First-principles data

We ran r2SCAN meta-GGA on Cs4Au7Sn2 (R-3m) and found that its bare conduction-electron plasma energy E_p is 2.34 eV, its lowest unscreened intraband plasma energy over electric-field directions is 1.96 eV, its opaque-surface solar absorptance α_sol is 61 %, its visible light transmittance of a 10 nm film is 41 %, its width of the energy range where the principal components of Re ε differ in sign is 0.00 eV and its mean imaginary dielectric constant ε₂ due to interband transitions at wavelengths of 800 to 2500 nm is 10.

We ran r2SCAN meta-GGA on CsAgInF6 (Imma, No. 74) and found that its CBM effective mass is 2.60 m_e.